When orthorhombic SbSc2Se(001) surface [No. 62] (6.7 Å film) is calculated with hybrid DFT (HSE06), the average DOS within approximately ±0.2 eV of the Fermi level is 1.090 states/eV per atom.

When orthorhombic N4Nb2VZr [No. 44] is calculated with DFT (PBEsol), the average DOS within approximately ±0.2 eV of the Fermi level is 0.418 states/eV per atom, the Voigt–Reuss–Hill shear modulus is 186.0 GPa, the aggregate Young's modulus Y (VRH) is 465.5 GPa, the Poisson's ratio νH in the Hill approximation is 0.251, the polycrystalline longitudinal sound velocity is 8.495 km/s and the vt (polycrystal) is 4.896 km/s.